DFT results

We ran HSE06 on C incorporated on the O sublattice complexed with Y incorporated on the Al sublattice (C_{O}–Y_{Al}) in alpha-alumina (charge +3, spin 1/2, about C1 symmetry, nucleus: O with 1 C at 1.40 Å and 3 Al at 1.94 to 2.11 Å, 1.4 Å from the atom with the most spin) and found that its ¹⁷O isotropic hyperfine coupling constant is -11.3 MHz, its anisotropic part b of the ¹⁷O hyperfine interaction (A∥ = a_iso + 2b) is -15.9 MHz, its CQ(¹⁷O) is -7.50 MHz, its asymmetry parameter of the electric-field-gradient (EFG) tensor is 0.40, its spin density integrated over the atom's Voronoi cell is 0.085 electrons and its spin-up minus spin-down s occupation in the atom's PAW sphere is 0.002 electrons.